First-principles data

Within HSE06, PbGe<sub>2</sub>O<sub>6</sub> [P321] (carriers: electrons, level: amset-hse06, length: 40, thickness: 5, oxide: 1.5, gates: 1, supply: 1, off: -10) is found to have a subthreshold swing of the n-type transistor of 67 mV per decade, a drain-induced barrier lowering of the n-type transistor of 37 mV/V, a mobility of electrons along the channel of 413 cm²/(V s) and a rate at which polar phonons scatter the channel's electrons of 22.3 per ps.
Within HSE06, wurtzite gallium arsenide [P6<sub>3</sub>mc] (carriers: electrons, level: amset-hse06, length: 16, thickness: 5, oxide: 1, gates: 2, supply: 0.7, off: -8) is found to have a subthreshold swing of the n-type transistor of 67 mV per decade, a drain-induced barrier lowering of the n-type transistor of 44 mV/V, a mobility of electrons along the channel of 2920 cm²/(V s) and a rate at which polar phonons scatter the channel's electrons of 5.5 per ps.